Computed values

polar Pca2₁ Hf0.5Zr0.5O2 containing Al on 6.25% of cation sites together with compensating O-site vacancies on 1.56% of O sites, (001) film at +2% biaxial strain, one quasi-random Hf15Zr15Al2O63 cell, uniform polarization reversal through the tetragonal structure by r²SCAN+rVV10 (remark: not checked against measurements; the path passes a structure below both polar states; the tetragonal structure is distorted) → switching barrier 32.3 meV per formula unit
Mo adatom at a close-packed step on Mo(110) with Mg at alternate step-edge sites by RPBE (remark: the same calculation in r2SCAN+rVV10 missed its lab check on barriers; the adatom is metastable, as it's lower once it enters or rearranges the surface; the added element's arrangement is assumed) → hopping barrier on the upper terrace 0.589 eV, hopping barrier along the step's foot 0.915 eV, barrier for descending the step by a hop, from its upper edge 2.052 eV, Ehrlich-Schwoebel barrier by a hop (descent saddle less terrace saddle) 1.703 eV, barrier for descending the step by exchange, from its upper edge 0.552 eV, Ehrlich-Schwoebel barrier by exchange (descent saddle less terrace saddle) 0.203 eV
the gas-phase dissociation ZnEt2(py) → ZnEt(py) + C2H5, py: pyridine by ωB97M-V//ωB97X-D3(BJ) (remark: not checked against measurements) → bond dissociation energy at 0 K 2.76 eV
a-Si3N4 with 4.3 NH2/nm² and 4.3 NH/nm², reaction N-H* + MoO2Cl2 → N-MoO2Cl* + HCl at a full inhibitor layer of HCOOH (bound by HCOOH + NH2* → CHO2* + NH3; 4.3 per nm²), less one molecule per cell,, 1.16 nm² cell, gas at 10 Pa by transition-state theory on r²SCAN+rVV10 (remark: not checked against measurements; its edge-sharing tetrahedra may be unusually reactive; one patch of a glass that a learned potential made; the slab has a lower form; with estimated vibrations) → log10 of the rate constant of desorption of the gaseous product in s⁻¹ (400 °C) 11.4, log10 of the reaction probability per collision (400 °C) -4.5
amorphous gallium-zinc oxide (1:5 Ga:Zn), Ga atom (neighbours O at 1.82, 1.83 and 1.91 Å; nearest metal Zn at 2.52 Å; 4.7 Å from the defect) with the most spin in its sphere at an O vacancy holding one H (charge 0; as H on metal; the missing O was bonded to 1 Ga and 3 Zn; nearest metals Ga at 1.7 Å, Zn at 2.2 Å, Zn at 2.3 Å, Zn at 2.7 Å and Zn at 3.3 Å) by HSE06 on r²SCAN geometries (remark: not checked against measurements; a learned potential made the glass; it may ionize in a larger cell; this method's Ga and In couplings were 30 to 70% too small in two measured radicals; the isotropic part lacks core polarization; this form is never the stable one in HSE06) → isotropic ⁶⁹Ga hyperfine coupling 1846 MHz, principal ⁶⁹Ga hyperfine value (smallest in size) 1770 MHz, principal ⁶⁹Ga hyperfine value (middle in size) 1771 MHz, principal ⁶⁹Ga hyperfine value (largest in size) 1997 MHz
iPrOH adsorbed on bare monoclinic WO3(001), coverage 0.92 per nm², intact by r²SCAN+rVV10 (remark: distant slab atoms move, so it may depend on the cell's size) → adsorption energy (negative if bound) -1.52 eV
180-degree domain wall lying in the (100) plane of tetragonal KNbO3, at -2% biaxial strain across the polar axis by LDA on r²SCAN+rVV10 geometries (remark: not checked against measurements; the path didn't fully converge; may not be converged with the cell's length) → barrier for the whole wall to move one step 162.5 mJ/m²
bare Ru(0001), C atom (in CO; bonded to O, and to 3 Ru of the surface) of the adsorbed product of the step Ru(dmbd)(CO)3 → Ru(dmbd)(CO)2* + CO* (dmbd = 2,3-dimethylbutadiene), coverage 0.99 per nm² by r²SCAN ΔSCF on r²SCAN+rVV10 geometries (remark: its lab check passed, but had no case like this; the product may have lower forms) → core-level C 1s binding energy (from the Fermi level, calibrated to one measured line) 284.98 eV
monoclinic InGaZnO4 (P2/m), complex of a Zn-on-Ga antisite and a Zn-on-Ga antisite, Ga and Zn ordered in rows, charge 0, spin 1, about C2h symmetry, nucleus: O with 1 Zn at 1.93 Å and 3 In at 2.17 to 2.20 Å, 2.92 Å from the atom with the most spin, mean of 2 alike by r²SCAN on HSE06 geometries → quadrupole coupling eQVzz/h of ¹⁷O -1.44 MHz, net spin on the atom (in its Voronoi cell) 0.067 electrons
wurtzite GaN doped with 16.7% In on the cation sites, stress-free, one quasi-random Ga40In8N48 cell by r²SCAN+rVV10 (remark: not checked against measurements) → electromechanical coupling kt² 2.2 %
gas-phase dissociative electron attachment e⁻ + MnCp(OH) → MnCp⁻ + OH by B2GP-PLYP-D3(BJ)//ωB97X-D3(BJ) (remark: not checked against measurements) → thermochemical threshold energy at 0 K 3.39 eV
gas-phase reaction Al(CH3CH(CH3)O)(CH3)2 + Si(OH)(OSiH3)3 → Al(CH3CH(CH3)O)(CH3)(OH) + Si(CH3)(OSiH3)3, second reactant: a molecular model of a lone silanol; surface modeled: silica by transition-state theory with Eckart tunneling on PBE0-D3(BJ)//ωB97X-D3(BJ) (remark: not checked against measurements) → log10 of the rate constant in cm³ molecule⁻¹ s⁻¹ (100 °C, high-pressure limit) -22.3, log10 of the rate constant in cm³ molecule⁻¹ s⁻¹ (200 °C, high-pressure limit) -21.6, log10 of the rate constant in cm³ molecule⁻¹ s⁻¹ (300 °C, high-pressure limit) -21.1, log10 of the rate constant in cm³ molecule⁻¹ s⁻¹ (400 °C, high-pressure limit) -20.7